## paired Sc_Al substituents at the 180° DW on (11$\bar{2}$0) in wz-AlN, armchair inversion domain boundary, charge state 0, defect pair at (0.333, 0.667, 0) and (-0.333, 0.333, -0.5) in the nonpolar parent cell, wall area 107 Å² per pair, wall kept planar during motion
r2SCAN+rVV10 results
remark: not checked against measurements
overall DW propagation barrier across the defect site (easier direction): 2.152 eV
largest overall uphill energy for the domain wall to get past the defect, harder of the two directions: 2.171 eV
DW migration barrier, defect-free, same wall area: 2.042 eV

## vacancy of oxygen at the 180-degree domain wall on (100) in polar orthorhombic (Pca21) HfO$_2$, with the tetragonal pattern reversed and the polar layers in register, charge +1, defect at (0.25, 0.75, 0.25) of the non-polar parent's cell, 3-fold O site, one defect per 51 Å² of wall, wall moving with oxygen crossing the cation plane
r2SCAN on r2SCAN+rVV10 geometries results
remark: not checked against measurements; the wall slides freely from some places; uncorrected for its images' field, which can attract the wall
overall DW propagation barrier across the defect site (easier direction): 0.704 eV
largest overall uphill energy for the domain wall to get past the defect, harder of the two directions: 0.716 eV

## Y_Hf + V_O complex at the (100)-plane 180° domain wall in Pca2₁ orthorhombic HfO$_2$, with the tetragonal pattern reversed and the polar layers in register, charge +1, defect at (0, 0, 0) and (0.25, -0.25, -0.25) of the non-polar parent's cell, 3-fold O site, one defect per 51 Å² of wall, wall moving with oxygen crossing the cation plane
r2SCAN on r2SCAN+rVV10 geometries results
remark: not checked against measurements; the defect changes its form as the wall passes; a layer can be half reversed, so the wall's places are only nominal; the wall slides freely from some places; uncorrected for its images' field, which can attract the wall
overall DW propagation barrier across the defect site (easier direction): 1.164 eV
largest overall uphill energy for the domain wall to get past the defect, harder of the two directions: 1.331 eV

## Al_Hf at the 180° domain wall on (010) in polar orthorhombic Hf$_{0.5}$Zr$_{0.5}$O$_2$ (space group Pca2_1), same tetragonal pattern in both domains, no polar-layer offset, cation species alternating by plane along [001], defect charge -1, site (0, 0, 0) of the nonpolar parent cell, wall area per defect 53 Å², wall moving by the shift-inside path (O stays within its cation tetrahedron)
r2SCAN on r2SCAN+rVV10 geometries results
remark: not checked against measurements; the wall slides freely from some places; uncorrected for its images' field, which can attract the wall
overall DW propagation barrier across the defect site (easier direction): 0.515 eV
largest overall uphill energy for the domain wall to get past the defect, harder of the two directions: 0.515 eV

## AlN (wurtzite, V_Al + O_N pair at the 180° DW, wall plane (11$\bar{2}$0)), armchair inversion domain boundary, charge state -2, defect pair at (0.333, 0.667, 0) and (-0.333, 0.333, 0) in the nonpolar parent cell, wall area 107 Å² per pair, wall kept planar during motion
r2SCAN on r2SCAN+rVV10 geometries results
remark: not checked against measurements; uncorrected for its images' field, which can attract the wall
overall DW propagation barrier across the defect site (easier direction): 2.429 eV
largest overall uphill energy for the domain wall to get past the defect, harder of the two directions: 2.513 eV

## Mg substituting for Ga paired with O substituting for N at the 180° domain wall on (21$\bar{3}$0) in wurtzite GaN, IDB*-type boundary kinked every 2½ cells, advancing by displacement of its kinks, defect in the 0 charge state occupying (0.333, 0.667, 0) and (-0.333, 0.333, 0) of the non-polar parent structure's cell, 87 Å² of wall per defect
r2SCAN on r2SCAN+rVV10 geometries results
remark: not checked against measurements
overall DW propagation barrier across the defect site (easier direction): 1.403 eV
largest overall uphill energy for the domain wall to get past the defect, harder of the two directions: 1.435 eV
DW migration barrier, defect-free, same wall area: 1.135 eV

## Al_Hf at the 180° domain wall on (100) in polar orthorhombic HfO$_2$ (space group Pca2_1), with the tetragonal pattern reversed and the polar layers in register, charge -1, defect at (0, 0, 0) of the non-polar parent's cell, one defect per 51 Å² of wall, wall moving with oxygen crossing the cation plane
LDA on r2SCAN+rVV10 geometries results
remark: not checked against measurements; the wall slides freely from some places; uncorrected for its images' field, which can attract the wall
overall DW propagation barrier across the defect site (easier direction): 0.450 eV
largest overall uphill energy for the domain wall to get past the defect, harder of the two directions: 0.611 eV

## La_Hf + V_O complex at the (110)-plane 180° domain wall in Pca2₁ orthorhombic HfO$_2$, with the tetragonal pattern reversed and the polar layers in register, charge +1, defect at (0, 0, 0) and (0.25, -0.25, 0.25) of the non-polar parent's cell, 3-fold O site, one defect per 73 Å² of wall, wall moving with oxygen crossing the cation plane
PBEsol on r2SCAN+rVV10 geometries results
remark: not checked against measurements; the wall slides freely from some places; depends on the cell's width; uncorrected for its images' field, which can attract the wall
overall DW propagation barrier across the defect site (easier direction): 1.319 eV
largest overall uphill energy for the domain wall to get past the defect, harder of the two directions: 1.319 eV

## GaN (wurtzite, V_Ga + O_N pair at the 180° DW, wall plane (21$\bar{3}$0)), IDB*-type boundary kinked every 2½ cells, advancing by displacement of its kinks, defect in the -2 charge state occupying (0.333, 0.667, 0) and (-0.333, 0.333, 0) of the non-polar parent structure's cell, 87 Å² of wall per defect
r2SCAN on r2SCAN+rVV10 geometries results
remark: not checked against measurements; uncorrected for its images' field, which can attract the wall
overall DW propagation barrier across the defect site (easier direction): 1.769 eV
largest overall uphill energy for the domain wall to get past the defect, harder of the two directions: 1.889 eV

## vacancy of O at the head-to-tail 90° domain wall on (101) in tetragonal PbTiO3, net defect charge +2, site x = 0.5, y = 0, z = 0.5 in the nonpolar parent's cell, 89 Å² of domain boundary per defect
r2SCAN+rVV10 results
remark: not checked against measurements; the periodic cell distorts the wall's potential step; uncorrected for its images' field, which can attract the wall; a lower bound
overall DW propagation barrier across the defect site (easier direction): 0.280 eV
largest overall uphill energy for the domain wall to get past the defect, harder of the two directions: 0.388 eV

## Sc substituting for Al paired with O substituting for N at the 180° domain wall on (10$\bar{1}$0) in wurtzite AlN, zigzag inversion domain boundary (IDB*), charge state q = +1, defect at fractional coordinates (0.333, 0.667, 0) and (-0.333, 0.333, 0) of the non-polar parent cell, one defect per 93 Å² of wall, planar wall motion
LDA on r2SCAN+rVV10 geometries results
remark: not checked against measurements; uncorrected for its images' field, which can attract the wall
overall DW propagation barrier across the defect site (easier direction): 3.192 eV
largest overall uphill energy for the domain wall to get past the defect, harder of the two directions: 3.225 eV

## Mg_Al–Hf_Al complex at a (21$\bar{3}$0)-oriented 180° domain wall in wurtzite-phase AlN, IDB*-type boundary kinked every 2½ cells, advancing by displacement of its kinks, defect in the 0 charge state occupying (0.333, 0.667, 0) and (-0.333, 0.333, -0.5) of the non-polar parent structure's cell, 82 Å² of wall per defect
r2SCAN on r2SCAN+rVV10 geometries results
remark: not checked against measurements
overall DW propagation barrier across the defect site (easier direction): 1.120 eV
largest overall uphill energy for the domain wall to get past the defect, harder of the two directions: 1.236 eV
DW migration barrier, defect-free, same wall area: 1.027 eV